First-principles data

Compound; System; Theory; Remark; PKa at 25 °C
the aqueous equilibrium [Zn(C2O4)(H2O)4] ⇌ [Zn(C2O4)(OH)(H2O)2]⁻ + H2O + H⁺; ligand, in any protonation state: oxalate; r2SCAN-D4/SMD//B3LYP-D4 with no outer waters and a literature proton hydration energy; "the same calculation in ωB97M-V/SMD missed its lab check; the method's mean absolute error on like measurements is 4.0 log units"; 9.6